r²SCAN run on CsNO3 (P31) finished: bulk modulus B = 21 GPa; vs expt.: bulk modulus = 19.2 GPa
r²SCAN run on ScMgPdCu (F-43m) finished: reflectivity (450 nm) = 38 %, reflectivity (550 nm) = 38 %, reflectivity (633 nm) = 66 %, reflectivity (650 nm) = 72 %
HSE06 run on Sr3Co2O5Cl2 (Imm2) finished: largest magnitude of the magnetisation integrated over one Co-centred atomic sphere = 2.92 Bohr magnetons
r²SCAN run on La2Ir5AlB2 (P4/mbm) finished: lanthanum electric field gradient (Vzz) = 30.9 ×10²¹ V/m², asymmetry parameter of the electric field gradient at La = 0.19, La quadrupolar coupling constant CQ (absolute value) = 154 MHz, highest ν_NQR(La) = 32.9 MHz, aluminum electric field gradient (Vzz) = 1.81 ×10²¹ V/m², asymmetry parameter of the electric field gradient at Al = 0.00
r²SCAN run on Nb3NiAl2N (Fd-3m) finished: electronic DOS at the Fermi energy = 0.48 per eV per atom
r²SCAN run on CuCrSnSe4 (Imma) finished: n(Cu 3d) per atom summed over filled states = 9.7, copper 3d band centre (filled states only, valence band top at zero) = -1.82 eV, n(Cr 3d) per atom summed over filled states = 4.7, chromium 3d band centre (filled states only, valence band top at zero) = -2.37 eV, n(Sn 5s) per atom summed over filled states = 1.3, tin 5s band centre (filled states only, valence band top at zero) = -7.93 eV
r²SCAN+U run on Cu2CrTi3(PO4)6 (R3) finished: net magnetization = 0.1 μB/atom
HSE06 run on WOF3 (C2/m) finished: largest magnitude of the magnetisation integrated over one W-centred atomic sphere = 0.37 Bohr magnetons, largest magnitude of the magnetisation integrated over one O-centred atomic sphere = 0.16 Bohr magnetons